Computed values

Task: estimate the transition-state theory on rev-vdW-DF2//r²SCAN+rVV10 result for the reaction N-H* + Hf(MeCp)2Me2 → N-Hf(MeCp)2Me* + CH4 (Hf(MeCp)2Me2 = dimethylbis(methylcyclopentadienyl)hafnium) on a-Si₃N₄ with 4.3 NH₂/nm² and 4.3 NH/nm² (supercell area 2.33 nm², p_gas = 10 Pa) (remark: not checked against measurements; its edge-sharing tetrahedra may be unusually reactive; one patch of a glass that a learned potential made; the slab has a lower form).
Answer: Arrhenius activation energy of desorption of the gaseous product (250 °C) 0.07 eV and log10 of the rate constant of desorption of the gaseous product in s⁻¹ (250 °C) 12.8

Q: What does optB88-vdW on rev-vdW-DF2 geometries give for an ordered monolayer of the aminosilane C12H29NSi (O-H* + R-SiMe2(NMe2) → O-SiMe2R* + HNMe2, R = octyl) on α-quartz SiO2(0001) with 9.7 geminal silanols per nm² (1.95 molecules per nm², 2 per cell) (remark: this kind of calculation missed its lab check; such changes were mostly too negative)?
A: The change in work function on coating (the step in the vacuum level, with no band bending) is -0.91 eV.

Task: estimate the PBEsol on rescaled r²SCAN geometries result for Nᵢ migration in V [Im3̄m] (remark: the same calculation in r2SCAN missed its lab check on diffusivities; run without spin, though r2SCAN would give the crystal moments).
Answer: migration barrier for diffusion in three dimensions (without zero-point energy) 1.53 eV and migration barrier for diffusion in three dimensions (with zero-point energy from r2SCAN) 1.49 eV

Q: What does HSE06 on r²SCAN geometries give for an O atom (bonded to 2 In and 1 Ga; to 2 In, 1 Ga and 1 Zn without the defect; 3.43 Å from the defect) at an O vacancy (charge +2; the missing O was bonded to 2 In and 2 Zn; nearest metals Zn at 2.1 Å, In at 2.1 Å, In at 2.5 Å, Zn at 2.7 Å and Zn at 3.3 Å) in a-InGaZnO (In:Ga:Zn = 1:1:2) (remark: such values missed their lab check; a learned potential made the glass)?
A: The quadrupole coupling C_Q of ¹⁷O is 2.63 MHz.

Q: What does scalar-relativistic r²SCAN give for a neutral Ir atom interacting with a neutral Pt atom in vacuum (lowest-energy electronic state found)?
A: The highest occupied orbital energy (1 Å apart) is -5.48 eV, the highest occupied orbital energy (1.1 Å apart) is -5.26 eV, the highest occupied orbital energy (1.2 Å apart) is -4.72 eV, the highest occupied orbital energy (1.3 Å apart) is -4.24 eV, the highest occupied orbital energy (1.4 Å apart) is -3.77 eV and the highest occupied orbital energy (1.5 Å apart) is -4.23 eV.

Task: estimate the LC-ωPBE-D3(BJ)/SMD//B3LYP-D4 result for the aqueous cleavage of the Si-H bond of Si(OSiH3)2(SiH3)-H (a cluster model of silicon's native oxide) by F⁻ (microsolvated by 3 extra waters, 1 mol/L etchant, associative route) (remark: this method missed its lab check; the change with temperature is unreliable).
Answer: log10 of the Eyring rate per bond in s⁻¹ (80 °C, 1 mol/L of etchant) -0.3

Q: What does LAK on r²SCAN geometries give for an O atom (neighbours Zn at 2.08 Å (which has 4 O), In at 2.14 Å (5 O), In at 2.15 Å (5 O), In at 2.28 Å (6 O); 2.69 Å from the defect) at an O vacancy (charge 0; the missing O was bonded to 2 In and 2 Zn; nearest metals In at 1.4 Å, Zn at 1.8 Å, Zn at 2.6 Å, In at 2.6 Å and Zn at 3.1 Å) in amorphous In-Ga-Zn oxide (In:Ga:Zn = 5:1:3) (remark: such values missed their lab check; a learned potential made the glass)?
A: The quadrupole coupling C_Q of ¹⁷O is -2.64 MHz and the field-gradient asymmetry η is 0.81.

Q: What does transition-state theory on PBE0-D3(BJ) give for the gas-phase reaction Se(NEt2)2 → SeH(NEt2) + EtN=CHMe (remark: not checked against measurements)?
A: The log10 of the high-pressure rate constant in s⁻¹ (200 °C) is -7.3, the log10 of the high-pressure rate constant in s⁻¹ (300 °C) is -3.7 and the log10 of the high-pressure rate constant in s⁻¹ (400 °C) is -1.1.

Q: What does scalar-relativistic CCSD(T) give for a neutral Ne atom interacting with a neutral S atom in vacuum (lowest-energy electronic solution found, vs. two non-interacting atoms) (remark: not checked against measurements)?
A: The interaction energy (0.35 Å apart) is 1056.1 eV, the interaction energy (0.4 Å apart) is 768.4 eV, the interaction energy (0.45 Å apart) is 581.9 eV, the interaction energy (0.5 Å apart) is 453.8 eV, the interaction energy (0.6 Å apart) is 264.4 eV and the interaction energy (0.7 Å apart) is 150.0 eV.

Q: What does r2SCAN give for a Zn atom (bonded to 5 O; 3.15 Å from the defect) at an O vacancy (charge 0; the missing O was bonded to 2 Ga and 1 Zn; nearest metals Ga at 1.6 Å, Zn at 1.6 Å, Ga at 1.7 Å, Zn at 3.1 Å and In at 3.3 Å) in a-InGaZnO₄ (remark: such values missed their lab check; a learned potential made the glass)?
A: The quadrupole coupling C_Q of ⁶⁷Zn is 18.7 MHz and the field-gradient asymmetry η is 0.28.

Q: What does r2SCAN give for Si on Hf's site next to interstitial H in HfZrO4 [Pc] (polar orthorhombic phase, Hf and Zr in alternate (001) planes, charge -1, C1 symmetry, local vibrational mode: the 5th highest of 6, mainly a stretch of O-Si) (remark: its lab check passed, but had no case like this)?
A: The harmonic wavenumber is 847 cm-1, the harmonic wavenumber (³⁰Si in place of ²⁸Si at the defect's Si) is 840 cm-1 and the harmonic wavenumber (¹⁸O in place of ¹⁶O at an O 1.66 Å from the defect's Si) is 817 cm-1.

Q: What does B2GP-PLYP-D3(BJ)//ωB97X-D3(BJ) give for gaseous TMDSO (name: 1,1,3,3-tetramethyldisiloxane)?
A: The vertical ionization energy is 10.12 eV and the adiabatic ionization energy is 9.35 eV.

Q: What does transition-state theory with Eckart tunneling on PW6B95-D3(BJ)//ωB97X-D3(BJ) give for the gas-phase reaction Hf(CH3O)(MeCp)2(CH3) + SiH(NH2)3 → HfH(CH3O)(MeCp)2 + Si(CH3)(NH2)3 (second reactant: a molecular model of a hydride on nitride; surface modeled: silicon nitride) (remark: not checked against measurements)?
A: The log10 of the rate constant in cm³ molecule⁻¹ s⁻¹ (100 °C, high-pressure limit) is -28.4, the log10 of the rate constant in cm³ molecule⁻¹ s⁻¹ (200 °C, high-pressure limit) is -26.0, the log10 of the rate constant in cm³ molecule⁻¹ s⁻¹ (300 °C, high-pressure limit) is -24.5 and the log10 of the rate constant in cm³ molecule⁻¹ s⁻¹ (400 °C, high-pressure limit) is -23.4.

Q: What does RPBE//r²SCAN+rVV10 give for H2O adsorbed on a full inhibitor layer of acetic acid (bound by AcOH → C2H3O* + O* + ½ H2; 3.9 per nm²) on clean Mo(110) surface (in-plane cell area 1.54 nm²) (remark: r2SCAN+rVV10 missed its lab check on layers' densities and losses)?
A: The molecular adsorption energy (negative if bound) is -0.06 eV.

Q: What does RPBE//rev-vdW-DF2 give for the surface step cyclo[CH(SiH₃)CHCHCHCH]* → (Cp)* + SiH₃* on the Ru/Si-terminated CsCl-type RuSi(110) surface (remark: not checked against measurements)?
A: The reaction energy (each species adsorbed separately) is 0.13 eV.

Task: estimate the DD-r²SCAN result for the P_N–Nᵢ complex in gallium nitride (GaN) (global-minimum configuration found for each charge state) (remark: not checked against measurements).
Answer: lowest principal value of the elastic dipole (positive if it expands the crystal) (charge 0) 23.4 eV, middle principal value of the elastic dipole (positive if it expands the crystal) (charge 0) 26.8 eV and highest principal value of the elastic dipole (positive if it expands the crystal) (charge 0) 33.9 eV

Q: What does r2SCAN give for polar orthorhombic HfO₂ with Ti substituting for 6.25% of the cations ((111) film, in-plane biaxial strain +2%, a single quasi-random Hf₃₀Ti₂O₆₄ configuration) (remark: not checked against measurements)?
A: The lattice constant a is 5.311 Å, the lattice constant b is 5.047 Å and the lattice constant c is 5.073 Å.

Task: estimate the HSE06 (partly with r²SCAN force constants) + T-matrix and Boltzmann transport result for the O vacancy in wurtzite BeO (charge state +2, free-carrier scattering neglected, directionally averaged) (remark: the same calculation in r2SCAN missed its lab check on dopants that give free carriers; the defect's scattering is probably a little low; a lower structure may have been missed; this charge state may not be the stable one).
Answer: lattice thermal conductivity at 300 K (1e17 defects/cm³) 382 W/(m K), lattice thermal conductivity at 300 K (1e18 defects/cm³) 376 W/(m K), lattice thermal conductivity at 300 K (1e19 defects/cm³) 326 W/(m K), lattice thermal conductivity at 300 K (1e20 defects/cm³) 169 W/(m K) and lattice thermal conductivity at 300 K (1e21 defects/cm³) 54.4 W/(m K)

Task: estimate the r2SCAN result for an In atom (neighbours O at 2.10, 2.12, 2.19, 2.22 and 2.26 Å; H at 2.01 Å; nearest metal Zn at 3.03 Å; 2.01 Å from the defect) at interstitial H (charge 0; as H on metal; nearest metals In at 2.0 Å, In at 2.2 Å, Ga at 2.3 Å, In at 2.5 Å and In at 3.3 Å) in a-InGaZnO (In:Ga:Zn = 4:2:3) (remark: a learned potential made the glass; this form is never the stable one in HSE06).
Answer: net s spin on the atom (in its PAW sphere) -0.001 electrons, net p spin on the atom (in its PAW sphere) 0.015 electrons and net d spin on the atom (in its PAW sphere) 0.015 electrons

Task: estimate the r²SCAN+rVV10 result for a C atom (bonded to 2 H, C and Al, and to Cu of the surface) of intact adsorbed AlEt3 on bare Cu(111) (coverage 1.14 per nm²).
Answer: shortest bond length C-H 1.10 Å, longest bond length C-H 1.11 Å, bond length C-C 1.53 Å, bond length C-Al 2.18 Å, bond length C-Cu (to the surface) 2.16 Å and height above the adsorbate-free surface's top heavy atom 2.4 Å

Q: What does HSE06-D3(BJ)//r²SCAN+rVV10 give for H2O adsorbed on a full inhibitor layer of acetylacetone (enol) (bound by Hacac + OH* → C5H7O2* + H2O; 3.0 per nm²) on hydroxylated (1̄11) surface of monoclinic ZrO₂, with 4.5 bridging OH groups per nm² (in-plane cell area 1.33 nm²) (remark: r2SCAN+rVV10 missed its lab check on layers' densities and losses)?
A: The molecular adsorption energy (negative if bound) is -0.75 eV.

Q: What does a collision-limit estimate on CCSD(T)//PBE0-D3(BJ) give for the gas-phase reaction SiCl3(NEt2) → SiCl2(NEt2) + Cl (remark: not checked against measurements)?
A: The log10 of an upper bound on the high-pressure rate constant in s⁻¹ (200 °C) is -33.2, the log10 of an upper bound on the high-pressure rate constant in s⁻¹ (300 °C) is -24.4 and the log10 of an upper bound on the high-pressure rate constant in s⁻¹ (400 °C) is -18.2.

Task: estimate the rev-vdW-DF2//r²SCAN+rVV10 result for the etch reaction AlF3(s) + Hacac(g) → AlF2(acac)(g) + HF(g) of bulk solid phase of AlF₃ [R-3c] (remark: only r2SCAN+rVV10 has a lab check's verdict).
Answer: overall reaction energy per atom removed 1.79 eV

Task: estimate the r2SCAN result for sigma-5 (210)[001] symmetric tilt grain boundary in fcc Rh with Sc impurity (most favorable segregation site, 1 solute per 0.81 nm²).
Answer: shortest Sc-Rh distance from the solute 2.81 Å, Bader charge of the Sc solute 1.63 e and Voronoi volume of the Sc solute 16.8 Å³